Computed values

Compound, Space group, Case, Theory, Remark, Result
Sn2TiSe5S, Cm, -, MS-PBEl, doubtful: it includes the strain energy of another functional's geometry, formation energy from the elements -0.55 eV/atom
Hg4SnS4Te, R3m, -, DFT-PBEsol, doubtful, DOS near E_F (about ±0.2 eV) 0.256 states/eV per atom
Cs2Ca2PAs, P4mm, -, DFT-r2SCAN, doubtful, directional harmonic mean hole mass ⟨1/m_h*⟩⁻¹ 1.204 m_0
minium (Pb3O4), -, -2% biaxial strain in the (100) plane, SevenNet-0 (machine-learned potential), -, strain energy per atom 2.110 meV/atom; half-trace of the in-plane stress tensor (compression negative) -0.924 GPa